Formula  Symmetry  Case  Functional  Result
IrCu₁₁  No. 189  ε_biax = +1.5% in the (112̄0) plane  r²SCAN  a-axis lattice constant 4.456 angstrom; c 8.495 angstrom; calculated density 10.29 g/cc; mean nearest-neighbour (NN) spacing 2.529 angstrom; shortest bond length from Ir to its first coordination sphere 2.537 angstrom; d_max from Ir to its first coordination shell 2.618 angstrom
InSH  No. 6  -2% axial strain in the [001] direction  HSE06+D3  a-axis lattice constant 3.867 angstrom; cell length b 10.50 angstrom; c 3.792 angstrom; calculated density 3.660 g/cc; mean nearest-neighbour (NN) spacing 1.919 angstrom; shortest bond length from S to its first coordination sphere 2.505 angstrom
Zr3PtPdNiAl3  P-6  -  r²SCAN  a-axis lattice constant 7.068 angstrom; c 3.554 angstrom; calculated density 7.719 g/cc; mean nearest-neighbour (NN) spacing 2.637 angstrom
Cs₂La₂TeSe₃  No. 156  -  HSE06  a-axis lattice constant 4.536 angstrom; c 17.01 angstrom; calculated density 4.977 g/cc; mean nearest-neighbour (NN) spacing 3.224 angstrom; shortest bond length from Te to its first coordination sphere 3.219 angstrom; d_max from Te to its first coordination shell 3.219 angstrom